Computed values

## amorphous InGaZnO4 (cooled at 270 K/ps), Zn atom (bonded to 4 O; 3.81 Å from the defect) at an O vacancy holding two H (charge +2; as one H on metal and a hydroxyl; the missing O was bonded to 1 In, 1 Ga and 2 Zn; nearest metals Ga at 1.8 Å, In at 2.1 Å, Zn at 2.4 Å, Zn at 2.5 Å and In at 3.5 Å)
r2SCAN meta-GGA results
remark: such values missed their lab check; a learned potential made the glass
quadrupole coupling C_Q of ⁶⁷Zn: 26.2 MHz
field-gradient asymmetry η: 0.54